Calculated properties

The band of the bend of CH bonded to two C and Hf (mixed with the C-C stretch of CH bonded to two C and Hf; the 4th highest in wavenumber of 6 such; 4 modes per cell) at the reacting site after the step O-H* + HfCp2Cl2 → O-Hf(C5H5)2Cl* + HCl on hydroxylated (101) face of α-cristobalite SiO2 with 4.9 OH nm⁻² present as single silanols (1.6 nm² per periodic cell) was studied in DFT (PBEsol) (remark: such values missed their lab check in r2SCAN+rVV10; the product may have lower forms), where its harmonic band position averaged over modes with intensities as weights equals 1008 cm⁻¹.